1. wurtzite Al0.75Sc0.25N(0001) capacitor with Co(0001) electrodes under short-circuit boundary conditions, 8 cation planes thick, ordered alloy with zigzag chains of the rarer cation, hcp Co strained to fit the film, abrupt single-domain model: PBEsol with a finer k-mesh on r2SCAN+rVV10 geometries (remark: the same calculation in r2SCAN+rVV10 missed its lab check; an electrode reconstructed; includes any change in the interface's bonding) change in electron Schottky barrier height on polarization reversal (P away from minus toward the electrode) -0.28 eV
2. a shorted capacitor of polar (Pca21) HfO2 (001) between Ni-ended NiSi2(001) electrodes, 8 cation planes thick, fluorite-type NiSi2 strained to fit the film, abrupt single-domain model, polarization counted from cubic fluorite: LDA on r2SCAN+rVV10 geometries (remark: the same calculation in r2SCAN+rVV10 missed its lab check; the electrode is strained by up to 6.7%; includes any change in the interface's bonding) change in electron Schottky barrier height on polarization reversal (P away from minus toward the electrode) -0.12 eV